Crystal	Symmetry	Method	Remark	ω_max(Γ) [cm⁻¹]
CaYGaSi	Amm2, #38	PET-MAD-S 1.6 (machine-learned potential)	without LO-TO splitting	278
Ga2CS	I-42d, #122	r2SCAN meta-GGA	without LO-TO splitting	704
Li7O2I3	I4/mmm, #139	r2SCAN meta-GGA	without LO-TO splitting	602
Ge3In2S6	R3m, #160	r2SCAN+rVV10	without LO-TO splitting	333